Calculated properties

When a missing fluorine atom in BaCuSF (No. 129) is calculated with HSE06, the transition level above valence band (+1/0) is 2.00 eV and the transition level below conduction band (+1/0) is 0.77 eV.
When a nitrogen-for-selenium substitution in AgCdInSe3 (No. 8) (Wyckoff site 2a, x = 0.17, y = 0, z = 0.9) is calculated with DD-RSH-CAM, the transition level above valence band (0/-1) is 0.04 eV and the transition level below conduction band (0/-1) is 1.06 eV.
We ran HSE06 on a fluorine-for-oxygen substitution in CaAu2O4 (No. 88) (remark: further charges may be stable) and found that its transition level above valence band (+1/0) is 2.04 eV, its transition level below conduction band (+1/0) is 1.31 eV, its transition level above valence band (0/-1) is 2.90 eV and its transition level below conduction band (0/-1) is 0.45 eV.
When interstitial H in Ga2SiS (I-42d) is calculated with HSE06, the transition level above valence band (+1/-1) is 1.38 eV and the transition level below conduction band (+1/-1) is 0.74 eV.
We ran HSE06 on a cobalt-for-aluminum substitution in Al2CS (No. 122) and found that its transition level above valence band (+1/0) is 0.35 eV, its transition level below conduction band (+1/0) is 2.18 eV, its transition level above valence band (0/-1) is 1.34 eV and its transition level below conduction band (0/-1) is 1.18 eV.
When an yttrium-for-barium substitution in BaAlF5 (No. 14) (Wyckoff 4e, x = 0.28, y = 0.23, z = 0.02) is calculated with r2SCAN with HSE06 band edges, the transition level above valence band (+1/0) is 8.59 eV, the transition level below conduction band (+1/0) is 1.09 eV, the transition level above valence band (0/-1) is 9.37 eV and the transition level below conduction band (0/-1) is 0.30 eV.
We ran r2SCAN+rVV10 with HSE06 band edges on a missing lanthanum atom in LaSb3Te6 (No. 11) and found that its transition level above valence band (0/-1) is 0.01 eV, its transition level below conduction band (0/-1) is 0.83 eV, its transition level above valence band (-1/-3) is 0.17 eV and its transition level below conduction band (-1/-3) is 0.66 eV.
We ran r2SCAN with HSE06 band edges on Zr on Y's site in YZnAsO (P4/nmm) (remark: further charges may be stable) and found that its transition level above valence band (+1/0) is 1.14 eV and its transition level below conduction band (+1/0) is 0.66 eV.
We ran r2SCAN+rVV10 with HSE06 band edges on La on Sr's site in SrZn2Sb2 (P-3m1) and found that its transition level above valence band (+1/0) is 0.37 eV and its transition level below conduction band (+1/0) is 0.01 eV.
When a barium-for-cesium substitution in Cs2Sn(NH2)6 (No. 147) is calculated with HSE06, the transition level above valence band (+1/-1) is 3.85 eV and the transition level below conduction band (+1/-1) is 0.39 eV.
We ran HSE06 on a lithium-for-magnesium substitution in SrMg2N2 (No. 164) (remark: further charges may be stable) and found that its transition level above valence band (0/-1) is 0.38 eV and its transition level below conduction band (0/-1) is 2.53 eV.
We ran r2SCAN+rVV10 with HSE06 band edges on a nickel-for-arsenic substitution in InAsS3 (No. 36) and found that its transition level above valence band (+1/0) is 0.00 eV, its transition level below conduction band (+1/0) is 1.50 eV, its transition level above valence band (0/-1) is 0.26 eV, its transition level below conduction band (0/-1) is 1.24 eV, its transition level above valence band (-1/-3) is 1.07 eV and its transition level below conduction band (-1/-3) is 0.43 eV.
We ran HSE06 on a nitrogen–carbon defect pair (N(C)–C(Si)) in 3C-SiC (No. 216) and found that its transition level above valence band (+1/0) is 1.75 eV and its transition level below conduction band (+1/0) is 0.48 eV.
When a magnesium-for-yttrium substitution in cubic KY3F10 is calculated with r2SCAN with HSE06 band edges, the transition level above valence band (0/-1) is 3.14 eV and the transition level below conduction band (0/-1) is 6.02 eV.
We ran HSE06 on antisite lanthanum on the palladium sublattice in La2ZnPdO6 (No. 14) and found that its transition level above valence band (+1/0) is 0.21 eV, its transition level below conduction band (+1/0) is 2.73 eV, its transition level above valence band (0/-1) is 0.66 eV and its transition level below conduction band (0/-1) is 2.28 eV.
We ran DD-RSH-CAM on antisite mercury on the sulfur sublattice in Mg2HgS3 (No. 43) (site 16b, x/a = 0.01, y/b = 0.42, z/c = 0.88) (remark: further charges may be stable) and found that its transition level above valence band (+2/0) is 2.57 eV, its transition level below conduction band (+2/0) is 0.92 eV, its transition level above valence band (0/-2) is 3.28 eV and its transition level below conduction band (0/-2) is 0.21 eV.